Computed values

Ni2In-type SrF2(11-24) surface in P63/mmc / r2SCAN / ionization energy: 6.66 eV; vs observed: SrF2 (Fm-3m): ionisation energy = 10.96 eV (printed as work function, counted from valence band top)
VNiTeS3 in P3m1 / r²SCAN+rVV10 (remark: the magnetic order is undecided) / net spin moment: 0.00 μB/atom
Mo4TcO14 in P3m1 / r²SCAN+U / net spin moment: 0.00 μB/atom
WBi in P2/m / r²SCAN+rVV10 / net spin moment: 0.00 μB/atom
Rh2Mg3Sb4 in P-3m1 / r²SCAN+rVV10 / density: 6.43 g/cm3 / E_hull (compound itself excluded from the hull): 31 meV per atom / cohesive energy E_c: 3.65 eV per atom / density of states at the Fermi level: 0.27 per eV per atom
BaIn2Sn2Sb2 in R-3m, (01-12) surface / r2SCAN / surface formation energy: 0.52 J m-2
perovskite WNaO3, along: 1 0 0 / r2SCAN / σ_ideal for tension along a cube edge: 35.7 GPa / critical strain at the ideal tensile strength: 20 %
PbSi6 in R-3m / r2SCAN / atomic volume: 21.1 Å³/atom
Y2CaTe4 in C2/m / r²SCAN+rVV10 / elastic shear modulus: 22 GPa / Young's modulus: 54 GPa
InCu6 in R-3 / r2SCAN / density: 9.18 g/cm3 / E_hull (compound itself excluded from the hull): 37 meV per atom / cohesive energy E_c: 3.66 eV per atom / density of states at the Fermi level: 0.28 per eV per atom
Fe6TeO12(0001) surface in R-3 / r2SCAN / ionization energy: 6.76 eV
Mn3Ba3O7 in Cc / r2SCAN / B_0: 86 GPa
ScH6P3O12 in R3c / HSE06 / calculated smallest direct band-gap energy E_g,dir: 7.62 eV
AlTaCu2 in P4/nmm / r2SCAN / atomic volume: 13.8 Å³/atom
NbO2F in R3m / r2SCAN / atomic volume: 18.5 Å³/atom
Co2Mn2Si(0001) surface in R-3m / r2SCAN / surface formation energy: 2.24 J m-2
Cu2Hg2SnO5 in P1 / r²SCAN+rVV10 / largest atomic magnetic moment: 0.59 μB / spin polarization ratio at the Fermi energy (absolute value): 2 % / energy gain of the FM state over the most stable alternative spin configuration: -55 meV per magnetic atom
BeSi2O5 in P-1 / HSE06 / calculated VBM–CBM gap: 7.49 eV
Tc3Cu2Sr3O10 in P-1 / r²SCAN+U / B_0: 172 GPa
cristobalite-type BAsO4 in I-4 / the RPA on formation and cohesion (on r²SCAN's orbitals) / E_f (RPA): -1.91 eV per atom / E_coh (RPA): 4.95 eV per atom
MoMgY2O6 in P21/c / r2SCAN (remark: the magnetic order is undecided) / largest atomic magnetic moment: 1.02 μB / magnetization: 0.00 T / energy gain of the FM state over the most stable alternative spin configuration: -1 meV per magnetic atom
Mn6NaN9 in P-62m / r2SCAN / elastic shear modulus: 31 GPa / Young's modulus: 81 GPa
MnBaO2(103) surface in I-42d / r2SCAN (remark: may be polar) / surface formation energy: 0.68 J m-2
VAlCa2O6 in I41/a / HSE06 / calculated VBM–CBM gap: 3.58 eV
ordered Sn0.5Ge0.5As in I-42d / r2SCAN / density: 5.53 g/cm3 / E_hull (compound itself excluded from the hull): 228 meV per atom / cohesive energy E_c: 3.04 eV per atom / density of states at the Fermi level: 0.21 per eV per atom
Al2RhFe(014) surface in Pmmn / r2SCAN / work function: 4.63 eV
Nb4Ta19CrS16 in Pm / r²SCAN+rVV10 / B_0: 131 GPa
Ca3PN in Pm-3m / HSE06 / calculated VBM–CBM gap: 1.63 eV
beta-V2O5 in P21/m / r²SCAN+U+rVV10 / B_0: 66 GPa; vs observed: V2O5 (Pmmn): bulk modulus = 50 GPa
RuY2O6 in P21/c / r2SCAN / density: 5.58 g/cm3 / E_hull (compound itself excluded from the hull): 32 meV per atom / cohesive energy E_c: 6.11 eV per atom
SnIn2O5 in C2/c / r²SCAN+rVV10 / net spin moment: 0.00 μB/atom
V2PtTe3 in Cm / r²SCAN+rVV10 / density: 8.32 g/cm3 / E_hull (compound itself excluded from the hull): 40 meV per atom / cohesive energy E_c: 4.45 eV per atom / density of states at the Fermi level: 0.16 per eV per atom